Relaxed structures from a DFT study of Te on P's site at the P core of the 90° Shockley partial in InP (F-43m)

They can include metastable forms and reference structures, such as a clean host or a free molecule. Learned potentials proposed many of the starting structures, and made any amorphous part.

The defect in the dipole's cell (In288P287Te, charge -1), relaxed in r2SCAN:
576
Lattice="20.4103 -20.5032 0.021 22.9027 20.5032 -0.0398 0 0 16.707" pbc="T T T"
P 25.873 -10.646 0.005
In 21.09 -9.825 0.007
In 28.277 -9.806 0.003
P 21.127 -7.269 0.014
P 28.302 -7.258 0.018
In 8.95 -6.366 0.008
In 23.537 -6.404 0.015
In 30.701 -6.416 0.029
P 37.729 -3.96 -0.011
P 23.659 -3.852 0.024
P 30.767 -3.865 0.025
P 8.852 -3.811 0.009
P 16.475 -3.849 0
In 18.923 -2.995 0.01
In 26.062 -2.971 0.014
P 19.34 -0.462 0.005
In 8.184 0.41 0.032
In 21.745 0.432 -0.004
P 36.913 2.928 0
P 22.055 2.981 0.008
P 29.229 2.955 0.049
P 14.992 3.103 -0.009
In 17.37 3.891 0.008
In 24.473 3.854 0.009
P 17.439 6.433 0.011
P 24.589 6.415 0.004
P 31.847 6.369 0.034
In 34.29 7.23 -0.017
In 19.829 7.273 0.002
In 27.003 7.274 0.013
P 12.644 9.793 -0.01
P 19.843 9.823 -0.001
P 27.045 9.835 -0.009
In 15.04 10.62 0.028
In 22.235 10.69 -0.013
In 29.463 10.691 -0.005
P 22.187 13.248 -0.03
P 29.438 13.252 -0.026
In 17.4 14.001 -0.013
P 3.543 -0.437 0.056
P 26.352 -0.43 0.057
P 15.012 13.164 0.07
In 33.172 -3.13 0.249
In 14.533 0.591 0.205
In 31.628 3.816 0.289
P 33.921 -0.646 0.828
In 12.045 0.598 1.469
P 35.988 -0.655 1.706
P 12.749 -3.721 1.93
In 12.67 -6.299 2.027
P 29.927 -0.47 2.043
In 40.905 0.448 2.033
P 11.415 3.04 2.019
In 6.754 3.903 2.031
In 9.063 7.289 2.037
P 20.863 16.632 2.041
In 23.244 17.508 2.036
P 22.885 20.056 2.039
P 17.645 -17.509 2.08
In 20.05 -16.641 2.086
P 19.917 -14.09 2.087
P 27.081 -14.055 2.07
In 15.027 -13.27 2.086
In 22.324 -13.235 2.091
P 15.03 -10.692 2.087
P 22.288 -10.68 2.093
P 29.446 -10.675 2.086
In 31.858 -9.896 2.095
In 10.21 -9.765 2.104
In 17.459 -9.828 2.094
In 24.688 -9.813 2.098
P 31.843 -7.362 2.098
P 17.508 -7.264 2.105
P 24.721 -7.262 2.1
P 10.229 -7.179 2.094
In 19.936 -6.411 2.105
In 27.123 -6.408 2.101
P 20.075 -3.854 2.119
P 27.217 -3.856 2.098
P 5.228 -3.81 2.093
In 36.52 -3.161 2.069
In 22.498 -2.978 2.113
In 29.618 -3.019 2.105
In 7.65 -2.91 2.135
In 15.275 -2.933 2.067
P 15.89 -0.447 2.126
P 22.818 -0.431 2.135
In 4.791 0.436 2.122
In 18.264 0.414 2.123
In 25.224 0.461 2.127
P 4.391 2.981 2.065
P 18.495 2.97 2.095
P 25.637 3.002 2.121
In 35.517 3.725 2.051
In 20.887 3.843 2.103
In 13.778 3.94 2.055
In 28.079 3.855 2.142
P 35.498 6.317 2.056
P 20.999 6.401 2.094
P 28.211 6.422 2.109
P 13.834 6.473 2.089
In 16.242 7.252 2.098
In 23.397 7.277 2.093
In 30.646 7.262 2.134
P 16.247 9.796 2.11
P 23.434 9.838 2.079
P 30.695 9.838 2.088
In 18.638 10.646 2.091
In 25.84 10.705 2.078
P 18.599 13.195 2.083
P 25.812 13.265 2.06
In 20.979 14.077 2.064
In 28.227 14.134 2.064
In 34.23 -6.556 2.206
P 33.002 2.863 2.239
P 7.242 -0.372 2.251
P 34.177 -4.022 2.371
In 32.268 0.382 2.538
P 12.309 -0.42 3.859
In 37.115 0.418 3.917
P 39.597 -0.44 4.023
P 13.855 -7.187 4.15
In 11.643 -2.884 4.09
In 1.16 0.439 4.145
In 28.809 0.414 4.119
P 14.91 2.968 4.13
P 36.846 2.964 4.103
P 7.87 3.109 4.142
In 39.286 3.838 4.106
In 10.26 3.944 4.118
P 10.252 6.485 4.128
P 29.507 13.327 4.148
In 24.58 14.095 4.147
P 24.454 16.649 4.129
In 19.653 17.521 4.106
P 21.237 -17.516 4.173
In 23.635 -16.654 4.18
P 16.275 -14.105 4.167
P 23.509 -14.101 4.179
In 18.697 -13.246 4.172
In 25.904 -13.243 4.177
P 11.414 -10.681 4.184
P 18.676 -10.687 4.176
P 25.855 -10.694 4.184
In 28.252 -9.863 4.181
In 13.829 -9.771 4.166
In 21.092 -9.829 4.181
P 21.14 -7.273 4.186
P 28.248 -7.325 4.19
In 30.663 -6.588 4.194
In 16.306 -6.37 4.189
In 23.548 -6.4 4.187
In 9.03 -6.234 4.185
P 30.627 -4.069 4.178
P 37.724 -3.917 4.166
P 16.418 -3.808 4.203
P 23.682 -3.846 4.193
P 9.066 -3.629 4.194
In 3.95 -2.985 4.173
In 18.885 -2.975 4.204
In 26.09 -2.981 4.188
P 3.558 -0.443 4.17
P 26.41 -0.431 4.194
In 14.705 0.396 4.204
P 22.051 2.987 4.201
P 29.323 2.951 4.213
In 17.301 3.817 4.174
In 24.46 3.874 4.206
P 31.864 6.345 4.224
P 17.405 6.374 4.183
P 24.596 6.435 4.187
In 19.798 7.237 4.18
In 34.291 7.235 4.152
In 12.65 7.29 4.177
In 27.012 7.304 4.189
P 12.639 9.827 4.182
P 19.831 9.792 4.173
P 27.069 9.871 4.169
In 15.053 10.6 4.205
In 22.222 10.673 4.167
In 29.491 10.748 4.167
P 15.038 13.135 4.243
P 22.183 13.229 4.151
In 17.401 14.031 4.168
P 19.301 -0.44 4.276
In 21.715 0.438 4.251
In 31.821 3.755 4.324
In 32.922 -3.135 4.438
In 8.363 0.593 4.38
P 32.243 -0.642 5.056
In 10.842 0.592 5.658
P 30.208 -0.618 6.004
P 36.178 -0.506 6.054
In 40.836 0.432 6.119
P 17.602 -17.518 6.236
P 15.053 -10.655 6.249
In 36.519 -3.058 6.228
P 11.423 3.04 6.183
In 35.636 3.84 6.239
In 13.813 3.858 6.233
P 13.827 6.413 6.25
P 35.555 6.403 6.232
In 9.065 7.286 6.23
P 18.606 13.185 6.243
P 25.803 13.252 6.237
In 20.979 14.09 6.232
In 28.215 14.116 6.23
P 20.855 16.649 6.196
In 23.237 17.526 6.209
P 22.867 20.076 6.178
In 20.02 -16.658 6.253
P 19.905 -14.101 6.263
P 27.081 -14.059 6.28
In 15.07 -13.221 6.255
In 22.314 -13.245 6.268
P 22.28 -10.687 6.272
P 29.449 -10.673 6.273
In 31.855 -9.872 6.298
In 10.21 -9.762 6.269
In 17.482 -9.813 6.264
In 24.681 -9.819 6.269
P 17.532 -7.255 6.262
P 24.714 -7.267 6.279
P 31.845 -7.334 6.309
P 10.228 -7.177 6.271
In 34.243 -6.544 6.339
In 19.958 -6.403 6.274
In 27.119 -6.434 6.284
In 12.669 -6.301 6.262
P 27.2 -3.882 6.289
P 5.208 -3.837 6.254
P 20.108 -3.85 6.276
P 12.736 -3.719 6.273
In 29.6 -3.111 6.262
In 22.535 -2.976 6.289
In 7.619 -2.917 6.261
In 15.24 -2.916 6.314
P 6.999 -0.431 6.314
P 22.935 -0.436 6.303
In 4.635 0.431 6.293
In 18.084 0.428 6.349
In 25.346 0.459 6.312
P 4.386 2.987 6.254
P 18.46 2.971 6.277
P 25.668 3.009 6.285
In 20.862 3.84 6.28
In 6.758 3.895 6.259
In 28.109 3.856 6.274
P 20.987 6.399 6.273
P 28.218 6.422 6.271
In 16.228 7.226 6.271
In 23.387 7.275 6.271
In 30.648 7.276 6.283
P 16.249 9.77 6.284
P 23.427 9.834 6.259
P 30.693 9.85 6.255
In 18.637 10.635 6.258
In 25.835 10.695 6.255
P 34.207 -4.003 6.417
P 15.628 -0.379 6.437
P 33.223 2.929 6.377
In 33.882 0.439 6.686
P 10.571 -0.435 8.032
In 37.385 0.398 8.107
P 39.771 -0.456 8.249
P 21.224 -17.518 8.341
P 16.284 -14.09 8.345
In 13.844 -9.796 8.344
P 13.896 -7.228 8.326
P 37.727 -3.948 8.292
In 3.971 -2.972 8.35
In 11.269 -2.902 8.262
P 26.649 -0.426 8.312
In 1.12 0.431 8.341
In 29.148 0.417 8.306
P 36.881 2.933 8.307
P 7.928 2.985 8.326
P 29.38 2.977 8.327
P 14.987 3.106 8.348
In 10.287 3.899 8.283
In 39.293 3.853 8.298
P 10.248 6.445 8.311
In 12.649 7.255 8.338
In 34.299 7.259 8.319
P 27.046 9.834 8.345
In 22.231 10.697 8.345
In 29.461 10.701 8.341
P 22.187 13.253 8.327
P 29.437 13.26 8.327
In 17.4 14.008 8.323
In 24.588 14.111 8.324
P 24.464 16.666 8.3
In 19.66 17.489 8.288
In 23.619 -16.65 8.355
P 23.512 -14.092 8.357
In 18.705 -13.234 8.353
In 25.896 -13.19 8.352
P 11.416 -10.662 8.361
P 18.68 -10.673 8.357
P 25.875 -10.643 8.359
In 21.097 -9.817 8.361
In 28.279 -9.803 8.359
P 21.146 -7.258 8.367
P 28.308 -7.251 8.374
In 8.95 -6.363 8.363
In 16.338 -6.394 8.355
In 23.558 -6.39 8.373
In 30.712 -6.419 8.394
P 30.784 -3.856 8.389
P 8.852 -3.809 8.366
P 16.486 -3.842 8.356
P 23.713 -3.831 8.378
In 18.934 -2.987 8.371
In 26.131 -2.958 8.39
P 19.357 -0.454 8.37
P 3.543 -0.435 8.412
In 8.184 0.411 8.388
In 21.767 0.435 8.376
P 22.052 2.987 8.365
In 31.854 3.79 8.387
In 17.362 3.899 8.368
In 24.466 3.864 8.366
P 17.433 6.439 8.368
P 24.588 6.422 8.36
P 31.874 6.374 8.359
In 19.822 7.279 8.36
In 27.007 7.272 8.359
P 12.641 9.795 8.355
P 19.84 9.828 8.354
In 15.048 10.593 8.368
P 15.026 13.131 8.394
In 33.202 -3.117 8.572
In 14.524 0.596 8.566
P 34.005 -0.648 9.064
In 12.04 0.6 9.828
P 36.038 -0.669 10.003
P 12.751 -3.717 10.284
P 17.641 -17.51 10.406
In 20.047 -16.642 10.431
P 19.918 -14.089 10.439
P 27.08 -14.053 10.425
In 15.045 -13.255 10.436
In 22.325 -13.23 10.445
P 15.043 -10.678 10.439
P 22.295 -10.674 10.447
P 29.442 -10.671 10.444
In 17.472 -9.817 10.447
P 10.232 -7.173 10.449
In 12.673 -6.294 10.38
In 36.549 -3.179 10.394
In 15.278 -2.929 10.419
P 22.964 -0.426 10.45
In 25.429 0.43 10.424
In 40.867 0.442 10.365
P 4.39 2.982 10.419
P 11.412 3.042 10.376
P 25.681 2.991 10.436
In 28.127 3.816 10.433
In 35.543 3.753 10.383
In 6.753 3.905 10.386
In 13.774 3.943 10.412
P 35.521 6.341 10.392
P 20.997 6.409 10.449
P 28.233 6.394 10.434
P 13.832 6.475 10.446
In 9.061 7.293 10.392
In 23.396 7.281 10.448
In 30.653 7.277 10.438
P 23.433 9.841 10.435
P 30.698 9.849 10.427
In 18.632 10.652 10.442
In 25.841 10.704 10.431
P 18.592 13.202 10.426
P 25.811 13.265 10.416
In 20.972 14.084 10.416
In 28.226 14.133 10.421
P 20.851 16.64 10.385
In 23.234 17.512 10.386
P 22.859 20.059 10.383
In 31.848 -9.879 10.458
In 10.215 -9.758 10.456
In 24.696 -9.802 10.453
P 17.524 -7.253 10.457
P 31.832 -7.345 10.477
P 24.739 -7.249 10.457
In 34.243 -6.612 10.525
In 19.955 -6.4 10.458
In 27.141 -6.385 10.464
P 5.225 -3.811 10.451
P 20.111 -3.841 10.468
P 27.279 -3.831 10.473
In 22.543 -2.965 10.465
In 29.696 -2.989 10.514
In 7.647 -2.91 10.491
P 15.891 -0.442 10.479
P 30.14 -0.45 10.459
In 4.788 0.437 10.479
In 18.263 0.422 10.477
P 33.047 2.926 10.495
P 18.495 2.978 10.451
In 20.887 3.852 10.458
In 16.239 7.258 10.457
P 16.242 9.8 10.469
P 34.234 -4.099 10.63
P 7.24 -0.372 10.607
In 32.575 0.413 10.859
P 12.309 -0.42 12.214
In 37.075 0.377 12.266
In 11.642 -2.885 12.443
P 39.582 -0.442 12.372
P 36.879 2.94 12.421
In 39.314 3.828 12.446
In 31.676 3.876 12.412
P 21.231 -17.515 12.521
In 23.631 -16.652 12.532
P 16.279 -14.111 12.519
P 23.51 -14.098 12.533
In 18.701 -13.245 12.526
In 25.904 -13.234 12.531
P 11.421 -10.677 12.537
P 18.682 -10.685 12.53
P 25.862 -10.683 12.539
In 13.835 -9.763 12.516
In 21.098 -9.825 12.535
In 28.258 -9.839 12.538
P 21.152 -7.267 12.54
P 13.86 -7.181 12.502
In 16.312 -6.364 12.539
In 23.561 -6.39 12.545
In 9.029 -6.236 12.54
P 37.725 -3.929 12.512
P 23.715 -3.837 12.548
P 9.065 -3.631 12.548
In 3.942 -2.985 12.528
In 18.897 -2.969 12.544
P 3.543 -0.443 12.521
P 26.532 -0.425 12.543
In 1.14 0.437 12.492
In 21.769 0.431 12.546
P 29.29 2.949 12.548
P 14.911 2.97 12.483
P 22.074 2.984 12.536
P 7.869 3.109 12.497
In 17.301 3.825 12.53
In 10.258 3.947 12.474
In 24.494 3.853 12.534
P 17.403 6.382 12.542
P 24.607 6.419 12.526
P 10.251 6.487 12.482
In 19.797 7.244 12.536
In 34.318 7.239 12.486
In 12.648 7.295 12.532
In 27.023 7.285 12.516
P 12.637 9.831 12.536
P 19.826 9.799 12.527
P 27.074 9.855 12.512
In 22.218 10.676 12.522
In 29.494 10.738 12.518
P 22.175 13.234 12.505
P 29.508 13.319 12.502
In 17.395 14.023 12.517
In 24.574 14.096 12.501
P 24.443 16.651 12.481
In 19.648 17.521 12.459
P 28.26 -7.301 12.553
In 30.657 -6.491 12.568
P 30.707 -3.977 12.604
P 16.427 -3.803 12.55
In 26.131 -2.963 12.569
P 19.34 -0.437 12.602
In 29.012 0.349 12.643
In 14.704 0.398 12.556
P 31.863 6.417 12.554
In 15.049 10.608 12.567
P 15.027 13.142 12.604
In 33.089 -3.117 12.675
In 8.362 0.594 12.735
P 32.564 -0.716 13.063
In 10.842 0.593 14.012
P 36.356 -0.549 14.498
In 40.817 0.422 14.477
P 11.424 3.041 14.536
P 22.855 20.075 14.533
P 17.602 -17.523 14.595
In 20.021 -16.661 14.607
P 19.905 -14.103 14.618
P 27.081 -14.058 14.632
In 15.082 -13.211 14.608
In 22.315 -13.243 14.621
P 22.285 -10.685 14.626
P 29.451 -10.669 14.625
P 15.054 -10.65 14.602
In 31.853 -9.855 14.647
In 10.212 -9.769 14.624
In 17.484 -9.812 14.615
In 24.685 -9.809 14.623
P 17.529 -7.255 14.613
P 24.724 -7.257 14.637
P 10.229 -7.183 14.625
In 19.955 -6.405 14.623
In 27.127 -6.392 14.642
In 12.669 -6.302 14.615
P 20.099 -3.853 14.621
P 5.205 -3.842 14.605
P 12.738 -3.72 14.624
In 36.556 -3.104 14.609
In 22.525 -2.981 14.626
In 7.615 -2.919 14.613
In 29.629 -2.884 14.648
P 22.917 -0.442 14.628
In 4.63 0.43 14.642
In 25.331 0.44 14.614
P 4.382 2.987 14.606
P 18.473 2.969 14.621
P 25.672 2.995 14.63
In 20.879 3.831 14.619
In 6.754 3.897 14.612
In 13.814 3.858 14.586
In 28.108 3.867 14.637
In 35.846 3.867 14.584
P 13.829 6.413 14.601
P 20.995 6.393 14.62
P 28.207 6.428 14.622
P 35.563 6.406 14.588
In 16.226 7.238 14.632
In 9.065 7.29 14.583
In 23.398 7.263 14.614
In 30.631 7.27 14.646
P 23.43 9.825 14.606
P 30.695 9.843 14.612
In 18.633 10.639 14.616
In 25.838 10.685 14.6
P 18.597 13.189 14.602
P 25.803 13.244 14.585
In 20.97 14.091 14.588
In 28.215 14.109 14.583
P 20.843 16.651 14.557
In 23.227 17.524 14.564
P 31.845 -7.321 14.657
In 34.239 -6.515 14.708
P 27.254 -3.848 14.663
In 15.244 -2.916 14.661
P 6.995 -0.432 14.666
P 30.187 -0.427 14.733
In 18.103 0.424 14.676
Te 33.156 2.86 14.731
P 16.242 9.784 14.651
P 34.214 -3.98 14.785
P 15.642 -0.38 14.78
In 33.947 0.046 14.971
P 10.572 -0.437 16.384
In 11.27 -2.904 16.614
P 39.805 -0.459 16.643
In 28.783 0.377 16.62
In 37.425 0.396 16.565
In 10.287 3.899 16.635
P 21.22 -17.52 16.698
In 23.617 -16.653 16.709
P 16.282 -14.091 16.703
P 23.511 -14.095 16.71
In 18.704 -13.236 16.708
In 25.894 -13.193 16.705
P 11.407 -10.685 16.716
P 18.673 -10.678 16.711
In 13.834 -9.808 16.7
P 13.888 -7.238 16.679
In 16.33 -6.402 16.707
In 3.97 -2.974 16.7
In 1.121 0.43 16.691
P 7.928 2.985 16.676
In 39.324 3.855 16.672
P 10.25 6.445 16.662
In 12.651 7.253 16.687
In 24.588 14.107 16.673
P 24.464 16.663 16.65
In 19.661 17.484 16.664
